Crystal & Space group & Method & MAE/V [MJ/m³] & Magnetic anisotropy energy (MAE) [meV per magnetic atom] \\
\hline
CoIrMgNb & F-43m & r2SCAN + spin-orbit coupling & 0.82 & 0.31 \\